Compound & Space group & Theory & Result \\
\hline
tetragonal La$_2$MnPd$_3$Sn$_4$ & P$\bar{4}$m2, No. 115 & r²SCAN & formation enthalpy -0.78 eV per atom \\
cubic Ni$_3$InN & Pm$\bar{3}$m, No. 221 & r²SCAN & unscreened Drude ħω_p 3.04 eV; solar absorptivity of the opaque material 56 %; luminous transmittance T$_{lum}$ for a 10 nm thin film 38 %; average interband contribution to Im(ε) in the 800–2500 nm range 21 \\